Simulation summary

With rev-vdW-DF2, we obtain for an adatom of Sb on free-standing monolayer 1T-SnS2 (remark: its spin or shape changed in this method; such values missed their lab check) a (2+/+) thermodynamic transition level above the valence band edge of 0.04 eV, a (2+/+) thermodynamic transition level below the conduction band edge of 1.44 eV and a defect level ε(+2/+1) with respect to the vacuum level of -6.90 eV.

With r²SCAN, we obtain for an extra Co atom in hydrogenated amorphous silicon nitride (SiN:H) with 20% H (mean over cells' lowest sites) (remark: not checked against measurements; the glass is a bond-switching model; the guest binds to a flaw of the glass in some cells) a (2+/+) thermodynamic transition level above the valence band edge of 0.85 eV.

With HSE, we obtain for a selenium atom occupying an oxygen lattice site in monoclinic hafnia [No. 14] (O site type: 4 × Hf at mean 2.20 Å, spin polarization 0 μB at q = +6 and 1 μB at q = +5, metastable minimum used for q = +6) (remark: it has rearranged away from the named sites; one charge is never the lowest (negative U); an unsure charge correction) a (6+/5+) thermodynamic transition level above the valence band edge of 0.59 eV and a (6+/5+) thermodynamic transition level below the conduction band edge of 5.13 eV.

Calculations on W-substitutional Cr in freestanding ML 2H-WS₂ with rev-vdW-DF2 (remark: such values missed their lab check) yield a (0/-) thermodynamic transition level above the valence band edge of 1.91 eV, a (0/-) thermodynamic transition level below the conduction band edge of -0.04 eV and a defect level ε(0/-1) with respect to the vacuum level of -4.02 eV.

With r2SCAN+rVV10, we obtain for Cd atom occupying the B lattice site of a freestanding h-BN single layer (remark: the electrons may not be bound; such values missed their lab check) a (-/2-) thermodynamic transition level above the valence band edge of 5.88 eV and a defect level ε(-1/-2) with respect to the vacuum level of -0.16 eV.

Calculations on a silver atom occupying a titanium lattice site in rutile titania (spin magnetic moments of 1 and 0 μB in charge states -2 and -3, respectively) with DD-r2SCAN (remark: depends on the cell's size) yield a (2-/3-) thermodynamic transition level above the valence band edge of 1.87 eV and a (2-/3-) thermodynamic transition level below the conduction band edge of 1.60 eV.

With G0W0 from r2SCAN + r2SCAN relaxation energies, we obtain for a lead atom occupying a silicon lattice site in alpha-silicon nitride (Wyckoff position 6c, coordinated by 4 N at an average distance of 1.74 Å) (remark: spin-orbit coupling matters here, and is left out; the host's gap may be too narrow; not converged with the cell's size; not checked against measurements) a (0/2-) thermodynamic transition level above the valence band edge of 3.52 eV.

With r2SCAN with HSE06 band edges, we obtain for Fe on Ga's site in GaAl7N8 [Cm] (an ordered alloy) (remark: less sure for a partly filled d or f shell; a charge may not be stable; the host's gap may be too narrow; this method missed its lab check) a (2+/+) thermodynamic transition level above the valence band edge of 0.26 eV and a (2+/+) thermodynamic transition level below the conduction band edge of 4.97 eV.